At the r2SCAN level, MgSe₂O₇ [P1̄, #2] shows a highest phonon frequency of 1025 cm-1, a highest longitudinal phonon frequency at gamma of 1024 cm-1, a mean phonon frequency of 416 cm-1, a Debye temperature of the mean phonon frequency of 797 K, a widest phonon gap of 184 cm-1 and a zero point energy of 77.3 meV/atom.
According to r2SCAN, BaCuTiS₃ [Cmcm, #63] has a rms displacement along one axis at 0 K (Ba) of 0.040 Å, a rms displacement along one axis at 0 K (Cu) of 0.048 Å, a rms displacement along one axis at 0 K (Ti) of 0.048 Å and a rms displacement along one axis at 0 K (S) of 0.050 Å.